Calculated properties

| formula | symmetry | functional | remark | energy of mixing from ZrFe3B2 and ZrOs3B2 in the P6/mmm structure [meV/atom] |
|---|---|---|---|---|
| ZrFeOs2B2 | Cmmm | r2SCAN | doubtful: it includes the strain energy of another functional's geometry | -67.81 |